Simulation summary

formula & symmetry & case & functional & remark & result \\
\hline
SrSc3(BO3)4 & R32, No. 155 & (01-12)-oriented surface, terminated by half a layer of O over ScB, half a layer of O and O & r²SCAN & - & outer atoms move out from slab middle (O) -0.13 Å \\
TlAg2RuBr8 & P2/m & - & r²SCAN+rVV10 & - & states at Fermi level with spin-orbit coupling 0.24 per eV per atom \\
Ba8Pt3P & R-3m & (0001) surface, ending in 4 Ba over Pt3P & r²SCAN+rVV10 & - & work function 2.7 eV \\
CASN (CaAlSiN3) & P21, No. 4 & (001)-oriented surface, terminated by 2 N over AlSi, from the bulk band edges & HSE06 & - & ionization energy 7.7 eV \\
rhombohedral B4C & R-3m & N on C's site, site 6c at 0 0 0.11 & r²SCAN with HSE06 band edges & - & unpaired electrons (charge +1) 0.00; unpaired electrons (charge 0) 1 \\
Zn2SnSiN4 & Pmn21, No. 31 & Li_Zn, in equilibrium with the host's decomposition products & r²SCAN with HSE06 band edges & further charges may be stable & formation energy with Fermi level in mid gap 1.27 eV \\
ZnIn2SnAs4 & I-42m, No. 121 & (110)-oriented surface, terminated by ZnSnAs2 over As, from the bulk band edges & r²SCAN+rVV10 & - & ionization energy 5.1 eV \\
TlAlI4 & P21/c, No. 14 & (001)-oriented surface, terminated by I over I and TlAl, from the bulk band edges & r²SCAN+rVV10 & - & ionization energy 6.8 eV \\
Sr5Ge2N6 & C2/c, No. 15 & H_i & r²SCAN with HSE06 band edges & - & transition level above valence band (+1/-1) 2.06 eV; transition level below conduction band (+1/-1) 0.45 eV \\
KBiP2S7 & P21/c, No. 14 & (100)-oriented surface, terminated by KS2 over S, from the bulk band edges & r²SCAN+rVV10 & - & ionization energy 5.8 eV \\
CaMgGe2O6 & C2/c & Mg vacancy, in the growth that favours it most & r²SCAN with HSE06 band edges & further charges may be stable & formation energy with Fermi level at valence band top (charge +1) 3.93 eV; formation energy with Fermi level at valence band top (charge 0) 5.51 eV; formation energy with Fermi level at valence band top (charge -1) 6.48 eV; formation energy with Fermi level at valence band top (charge -2) 8.66 eV \\
Ba4Nb3O12 & P63mc & (10-10) surface, ending in half a plane of O over Ba3Nb2O3, 4 O, Ba3Nb2O3, 6 O and Ba2Nb2O2 & r²SCAN & - & work function 5.8 eV \\
AsSF & P21/m, No. 11 & O_F & r²SCAN+rVV10 with HSE06 band edges & further charges may be stable & transition level above valence band (0/-1) 1.26 eV; transition level below conduction band (0/-1) 2.18 eV \\
Lu0.25Y0.75VO3 & Pnma & random alloy & r²SCAN+U & - & mean sizes of spin moments in atomic spheres (V) 1.52 μB \\
BaCr2As2 & I4/mmm & (001) surface, ending in half a plane of Ba over As & r²SCAN & - & outer atoms move out from slab middle (Ba) -0.46 Å \\
barium metaniobate (BaNb2O6) & Pmma, No. 51 & (010)-oriented surface, terminated by half a layer of BaO2 over Nb2O4 & r²SCAN & - & outer atoms move out from slab middle (Ba) -0.09 Å; outer atoms move out from slab middle (O) 0.12 Å \\
Mg3CdTe4 & P-4m2, No. 115 & In_Cd, in the growth regime where the defect forms most readily & r²SCAN+rVV10 with HSE06 band edges & - & formation energy with Fermi level at valence band top (charge +1) -1.16 eV; formation energy with Fermi level at valence band top (charge -1) 3.16 eV \\
monoclinic HfO2 & P21/c & Nb on Hf's site next to S on O's site & HSE06 & some electrons of Nb_Hf–S_O(-2) may be the host's own; a level of Nb_Hf–S_O may be missing; shallow levels aren't counted & lowest stable charge -2 e \\
Bi2Te2S & R-3m, No. 166 & - & r²SCAN+rVV10 & - & layer electron affinity 4.46 eV; layer thickness between outermost nuclei 7.04 Å; layer strain when freed -0.3 %; layer spacing in the crystal 10.18 Å; shortest contact between layers 4.01 Å \\
Sc3FeSi3 & C2/m, No. 12 & (001)-oriented surface, terminated by Sc over Si & r²SCAN & - & work function 3.5 eV \\
zircon-type hafnium silicate & - & H_i-v_Hf pair & PBE0 & v_Hf–H_i(-5) may not be converged; v_Hf(-4) may not be converged & binding energy (positive if they attract) (v_Hf(-4) + H_i(-1) → v_Hf–H_i(-5)) -0.92 eV \\
stannite-type Cu2HgSiTe4 & - & neutral v_Hg, under mercury-rich conditions & r²SCAN+rVV10 & - & unrelaxed formation energy 1.01 eV; change of net moment 0.0 μB \\
Nb5Mn3 & P4/mmm, No. 123 & (100)-oriented surface, terminated by Nb2Mn2 over Nb3Mn & r²SCAN & - & work function 3.8 eV \\
α-alumina & R-3c, No. 167 & Cu_i-Zn_Al pair & r²SCAN & the host may rearrange around Zn_Al–Cu_i(-2); Zn_Al–Cu_i can rearrange into a lower defect & transition level above valence band (0/-2) 6.72 eV \\
3R-silver gallium oxide & - & v_Ga & r²SCAN with HSE06 band edges & - & transition level above valence band (-2/-3) 1.04 eV; transition level below conduction band (-2/-3) 0.98 eV \\
Ba4CaMg & P4/mmm, No. 123 & (100)-oriented surface, terminated by 2 Ba (out of Ba2Ca) over Ba2Mg & r²SCAN & - & work function 2.4 eV \\
GaAl3Sb4 & P-43m & Sb on Ga's site, in the growth that favours it most & r²SCAN+rVV10 with HSE06 band edges & further charges may be stable & formation energy with Fermi level at valence band top (charge +2) 0.43 eV; formation energy with Fermi level at valence band top (charge +1) 0.81 eV; formation energy with Fermi level at valence band top (charge 0) 1.58 eV \\
Cd3O2S & Cc, No. 9 & v_S, in the growth regime where the defect forms most readily & r²SCAN with HSE06 band edges & further charges may be stable & formation energy with Fermi level in mid gap -0.74 eV \\
Zn2Si2As3P & C2 & Eu on Zn's site & r²SCAN with HSE06 band edges & - & transition level above valence band (+1/0) 0.47 eV; transition level below conduction band (+1/0) 1.32 eV \\
Cd2ZnSe3 & Imm2 & interstitial H & r²SCAN+rVV10 with HSE06 band edges & - & transition level above valence band (+1/-1) 1.49 eV; transition level below conduction band (+1/-1) 0.22 eV \\
monoclinic zirconia & - & Y_Zr-Nb_Zr pair & HSE06 & - & net spin moment (charge +1) 1 μB; net spin moment (charge 0) 0 μB; net spin moment (charge -1) 1 μB; net spin moment (charge -2) 2 μB \\
RTP (rubidium titanyl phosphate) & - & H_i, in the growth regime where the defect forms most readily & r²SCAN with HSE06 band edges & - & formation energy with Fermi level at valence band top (charge +1) -2.23 eV; formation energy with Fermi level at valence band top (charge 0) 1.75 eV; formation energy with Fermi level at valence band top (charge -1) 6.55 eV \\